Calculated properties

r²SCAN gives tetragonal ordered Rb₀.₅Na₀.₅InTe₂ (I422, No. 97) a magnetic moment of 0.00 Bohr magnetons per atom.
r²SCAN predicts that tetragonal YRuSi (P4/nmm, No. 129) has a magnetic moment of 0.00 Bohr magnetons per atom.
r²SCAN predicts that trigonal CsCrBr₂Cl (P3₁21, No. 152) has a magnetic moment of 0.80 Bohr magnetons per atom.
r²SCAN+rVV10 gives metamunirite (sodium vanadium trioxide) a magnetic moment of 0.00 Bohr magnetons per atom.
GGA-PBE gives monoclinic Ca₂ZrSnO₆ (P2₁/c, No. 14) a magnetic moment of 0.00 Bohr magnetons per atom.
r²SCAN+rVV10 predicts that tetragonal Mg₃Sb₂ (trimagnesium diantimonide) (P4₂/nmc, No. 137) has a magnetic moment of 0.00 Bohr magnetons per atom.
r²SCAN+rVV10 predicts that LiNiF3 (R-3) (remark: the magnetic order is undecided) has a magnetic moment of 0.00 Bohr magnetons per atom.
r²SCAN+rVV10 gives KAs2Te (C2/m) a magnetic moment of 0.00 Bohr magnetons per atom.
GGA-PBE predicts that cubic ScF₃ (scandium(III) fluoride) (Fd3̄m, No. 227) has a magnetic moment of 0.00 Bohr magnetons per atom.
r²SCAN gives TiRePdAl (F-43m) a magnetic moment of 0.00 Bohr magnetons per atom.
GGA-PBE gives tetragonal PrIr₄B₄ (P4₂/n, No. 86) (remark: 4f moments left out) a magnetic moment of 0.00 Bohr magnetons per atom.
r²SCAN+rVV10 gives triclinic RbPdAuCl₄ (P1̄, No. 2) a magnetic moment of 0.00 Bohr magnetons per atom.